At the WC level, bcc Na shows a density of states within about 0.4 eV of the Fermi level of 0.465 states/eV per atom. According to DFT-PBEsol, 211 MAX phase Nb₂AlC has a density of states within about 0.4 eV of the Fermi level of 0.355 states/eV per atom. According to DFT-PBEsol, NiAg₃In₈ (P422) has a density of states within about 0.4 eV of the Fermi level of 0.417 states/eV per atom. According to DFT-r2SCAN, a neutral O vacancy in NbO (Pm-3m) (24-atom cell) has a density of states within about 0.4 eV of the Fermi level of 0.379 states/eV per atom. According to DFT-r2SCAN, a platinum substitutional on nickel (site 2 of 3) in Ni₃CuAl₄ (P4/mmm) (1 in 12) has a density of states within about 0.4 eV of the Fermi level of 0.307 states/eV per atom. According to DFT-PBEsol, Fe3Al (Fm-3m) has a density of states within about 0.4 eV of the Fermi level of 0.969 states/eV per atom, a spin polarisation near the Fermi level of -25.29 % and a largest spin moment on one atom of 2.337 μB. In experiments on it, the ordered moment is 1.46 μB (for Fe, Fe II site, average). At the DFT-PBE level, a neutral vacant nitrogen site in δ′-Ti₂N (30-atom cell) shows a density of states within about 0.4 eV of the Fermi level of 0.584 states/eV per atom. At the DFT-PBE level, a neutral gallium-on-phosphorus antisite defect in Ga₄N₂PAs (P3m1) (32-atom cell) shows a density of states within about 0.4 eV of the Fermi level of 0.121 states/eV per atom. According to DFT-PBEsol, a tungsten substitutional on hafnium in ordered Hf₀.₂₅Zr₀.₇₅C (Pm3̄m) (1 in 4) has a density of states within about 0.4 eV of the Fermi level of 0.202 states/eV per atom. At the DFT (LDA) level, a phosphorus substitutional on sulfur in a sheet of Nb₂CS₂ (12.5% P) shows a density of states within about 0.4 eV of the Fermi level of 0.295 states/eV per atom. At the LDA (VWN) level, Si₂CGe (P3m1) shows a density of states within about 0.4 eV of the Fermi level of 0.160 states/eV per atom. At the r²SCAN+D3(BJ) level, a neutral S-on-Se antisite (site 2 of 3) in PtSeS (P3m1) (36-atom cell) shows a density of states within about 0.4 eV of the Fermi level of 0.080 states/eV per atom. At the DFT-PBE level, a neutral vacant lanthanum site in alpha-ThSi2-type LaSi₂ (I4₁/amd) (30-atom cell) shows a density of states within about 0.4 eV of the Fermi level of 0.413 states/eV per atom. According to LAK, HfAl3 (C2/m) has a density of states within about 0.4 eV of the Fermi level of 0.246 states/eV per atom. At the DFT-PBEsol level, IrPt (Pmmn) shows a density of states within about 0.4 eV of the Fermi level of 1.162 states/eV per atom. According to SCAN, PtPdSi₂ (Pmn2₁) has a density of states within about 0.4 eV of the Fermi level of 0.265 states/eV per atom. According to DFT (LDA), a neutral Pd-on-Pt antisite in PdPtTe2 (R3m) (28-atom cell) has a density of states within about 0.4 eV of the Fermi level of 0.496 states/eV per atom. According to DFT-PBE, YHfTi2 (Pmm2) has a density of states within about 0.4 eV of the Fermi level of 1.316 states/eV per atom. At the optB86b-vdW level, ordered Ta₀.₂Nb₀.₈N (Amm2) shows a density of states within about 0.4 eV of the Fermi level of 0.145 states/eV per atom. At the DFT-PBE level, a neutral molybdenum-on-niobium antisite defect (site 1 of 2) in Nb₂MoReS₈ (Pmm2) (24-atom cell) (remark: doubtful) shows a density of states within about 0.4 eV of the Fermi level of 0.138 states/eV per atom. According to DFT-PBEsol, Nb2CN (P-3m1) (under +2% of biaxial strain in the (0001) plane) has a density of states within about 0.4 eV of the Fermi level of 0.426 states/eV per atom. At the WC level, a carbon substitutional on nitrogen (next to 2 Hf and 4 Zr) in ordered Hf₀.₅Zr₀.₅N (C2/m) (25% C) shows a density of states within about 0.4 eV of the Fermi level of 0.282 states/eV per atom. According to DFT-PBEsol, Ni3S4 (Fd-3m) has a density of states within about 0.4 eV of the Fermi level of 0.578 states/eV per atom. At the revPBE level, Co2P (Pnma) (remark: doubtful) shows a density of states within about 0.4 eV of the Fermi level of 0.913 states/eV per atom.